First-principles data

Mg$_{5}$SSe$_{4}$ in I4/mmm, -0.75% equibiaxial strain in (001) / DFT-r2SCAN (remark: without LO-TO splitting) / highest phonon wavenumber at q = 0 (without LO–TO splitting): 320 cm^-1
CaCu$_{2}$SiAs in I4mm, in the CaPd$_{2}$SiAs lattice / DFT-r2SCAN / mean nearest-neighbour (NN) spacing: 2.565 Å / mean bond length between the Cu site and its 4 nearest neighbours: 2.486 Å
Hg$_{2}$Cd$_{4}$SeTe$_{5}$ in P3m1 / SOGGA / Voigt–Reuss–Hill shear modulus: 12.99 GPa / VRH Young's modulus: 35.47 GPa / C$_{11}$: 61.80 GPa / C$_{12}$: 37.60 GPa / C$_{13}$: 30.54 GPa / C$_{33}$: 73.02 GPa
PbZn$_{3}$O$_{4}$ in P$\bar{4}$m2 / DFT-PBEsol / volume per atom: 14 Å^3/atom
Sc$_{4}$PSb$_{3}$ in Cmmm / DFT-r2SCAN (remark: without LO-TO splitting) / highest phonon wavenumber at q = 0 (without LO–TO splitting): 274 cm^-1
BaCaZnMg in F-43m / PET-OMat-S (machine-learned potential) / longitudinal wave velocity of the polycrystalline aggregate: 3.183 km s⁻¹ / transverse elastic wave velocity in the polycrystal: 1.794 km s⁻¹ / θ$_{D}$ from elastic constants: 186.0 K
Hf3ZrN2S2 in P3m1 / vdW-DF3-opt1 (remark: doubtful: it includes the strain energy of another functional's geometry) / formation energy: -1.8 eV atom⁻¹
Ti$_{2}$WAu in Ama2 / DFT-PBEsol / Voigt–Reuss–Hill shear modulus: 86.19 GPa / VRH Young's modulus: 225.4 GPa / Poisson's ratio (Hill): 0.308 / longitudinal wave velocity of the polycrystalline aggregate: 4.984 km s⁻¹ / transverse elastic wave velocity in the polycrystal: 2.627 km s⁻¹ / θ$_{D}$ from elastic constants: 348.2 K